Compound & Space group & Case & Functional & Remark & Magnetic moment per atom [μB per atom] \\
\hline
NiC4N2H8O4 & C2/m & sheet, 1 layer & HSE06 & - & 0.11 \\
MgMnP & P4/nmm & (100) surface, 7.4-Å-thick slab & r2SCAN & - & 1.01 \\
CrCo$_{5}$ & C2/m & (100) surface, 11.0-Å-thick slab & r2SCAN & doubtful & 1.55 \\
Zr$_{2}$NiZn$_{3}$ & - & film with its surfaces parallel to the (10-10) planes, approximately 9 Å thick, indexed in the ordered unit cell, with Li on the outermost Zn sites & HSE12 & - & 0.42 \\